Computed values

We ran r²SCAN+rVV10 on rhombohedral Zr2BrCl (No. 160) and found that its calculated density is 5.19 g/cm^3, its atomisation energy per atom is 5.07 eV/atom and its density of states at the Fermi level is 0.185 per eV per atom.